Computed values

A neutral Si self-interstitial in trigonal SnSi3Ge4 (P3m1, trigonal) (32-atom cell, μi = μi(pure element)) was studied in DFT-PBE (remark: doubtful: it includes the strain energy of another functional's geometry), where its energy of formation equals 1.71 eV.
Within DFT-PBE, trigonal Li5Al4(11-20) (P-3m1, trigonal) (6.7 Å thin film) is found to have a mean density of states in a window of roughly ±0.2 eV centred on EF of 0.415 states/eV per atom.
Within rev-vdW-DF2, a neutral Si vacancy (site 1 of 4) in monoclinic Ge11Si4C (Pm, monoclinic) (32-atom cell, μi = μi(pure element)) (remark: doubtful: it includes the strain energy of another functional's geometry) is found to have an energy of formation of 1.84 eV.
Within EAM (force field), cubic NiTi2(111) (Fm-3m, cubic) (10.0 Å thin film) is found to have a surface energy σ of 1.25 J/m².
GaSnTe2 (P4/mmm) was studied in DFT (LDA), where its mean density of states in a window of roughly ±0.4 eV centred on EF equals 0.493 states/eV per atom.
Sn substituting for Nb in schiavinatoite (BNbO4) (sublattice concentration 1/6) was studied in DFT (LDA), where its calculated maximum gap around the Fermi energy equals 2.851 eV and its calculated highest occupied to lowest unoccupied eigenvalue gap equals 0.000 eV.
Within PET-MAD-S 1.6 (machine-learned potential), tetragonal NbSiAs(100) (P4/nmm, tetragonal) (8.7 Å thin film) is found to have a surface energy σ of 2.03 J/m².
Within DFT-PBE, cubic Ag3Pd(111) (Pm-3m, cubic) (7.1 Å thin film) is found to have a surface energy σ of 0.84 J/m².
A sheet of W3S3TeSe2 (Cm) (1 layer) was studied in HSE06@PBE (remark: doubtful), where its EA equals 3.93 eV.
A neutral Bi vacancy in hexagonal BiTaN2S (P-6m2, hexagonal) (supercell of 30 atoms) was studied in DFT-PBEsol, where its mean density of states in a window of roughly ±0.4 eV centred on EF equals 0.343 states/eV per atom.
WC-type chromium monocarbide(11-20) (5.3 Å thin film) was studied in PW91 (remark: doubtful), where its vacuum work function equals 4.30 eV.
A neutral H vacancy in HAlO2 (Pmn21) (32-atom cell) was studied in DFT-PBEsol, where its average outward movement of the atoms coordinating the defect site equals 0.024 angstrom and its displacement d_max of the most displaced host atom equals 0.052 angstrom.
Within MACE-MPA-0 (machine-learned potential), orthorhombic In3Ga3P2As4 (C222, orthorhombic) is found to have a volume per atom of 25.7 Å3/atom.
The (111) surface of Fe3Ge (Pm-3m) (6.2 Å film) was studied in DFT-PBE (remark: doubtful: it includes the strain energy of another functional's geometry), where its surface energy σ equals 1.48 J/m².
Within PBEsol+D3(BJ), a 2D form of 1T-tin disulfide (4 layers thick) is found to have a VBM depth below vacuum of 6.50 eV. As measured, SnS2 (P-3m1) has an ionisation energy of 6.44 eV (single crystal, 300 K, slight surface contamination, possible band bending, XPS).
rutile vanadium dioxide(001) (4.2 Å thin film) was studied in DFT-PBEsol, where its surface energy σ equals 1.65 J/m².